Computed values

HSE06 gives ordered Cd₀.₂₅Zn₀.₇₅Te (space group R3m) (under uniaxial strain of +3% in the [11-20] direction) a calculated smallest direct gap of 1.818 eV.